| crystal | space group | case | theory | remark | theoretical direct band gap [eV] | experiment |
|---|---|---|---|---|---|---|
| K4Cd4As2BiSb | I4mm | - | r2SCANh | - | 0.825 | - |
| CdSn3Te4 | R-3m | - | HSE06 | doubtful: the gap is so narrow that the bands may be crossed or inverted | 0.482 | CdSn3Te4 (rock salt, Fm-3m): optical gap 0.8 eV (film, direct, optical transmittance) |
| K2TeI6 | I4/m | - | PBEsol | - | 1.690 | - |
| C6H16O4P2 | P-1 | - | HSE06+D3(BJ) | - | 5.465 | - |
| C5H6N2O4 | P-1 | under 6 GPa pressure | HSE06+D3 | - | 4.582 | - |
| CsHgN3O6 | R3 | -4.5% biaxial strain in the (0001) plane | HSEsol | - | 3.786 | - |
| Cs2RbSbF6 | I4/m | - | HSE06 | - | 5.456 | - |
| Na9AsTe3 | Pm-3m | - | PBEsol | - | 0.602 | - |
| ScBiS3 | R3c | (0001) biaxial strain, ε = -1% | r2SCAN+rVV10 | - | 1.874 | - |
| ilmenite-type CdSnO3 | - | -2.4% [1-100] uniaxial strain | r²SCAN | - | 1.882 | unstrained CdSnO3 (ilmenite, R-3): band gap 3.07 eV |
| LuF3 | P63/mmc | in the unit cell of NpF3 | r²SCAN | - | 7.309 | - |
| C2H3P | Cmc21 | under 4.5 GPa pressure | r2SCAN+rVV10 | - | 2.847 | - |
| Ca5MgTe5S | Cm | under biaxial strain of +1.5% in the (100) plane, other dimensions fixed | GW (G0W0 from r2SCAN) | - | 3.514 | - |
| C28H10F8S4 | P21/c | - | PBE0-1/3 | - | 3.519 | - |
| Bi4Se7S | Cm | - | EV93 | - | 1.054 | - |
| In2Ga4Te5Se | Cm | - | r2SCAN+D3(BJ) | - | 1.159 | - |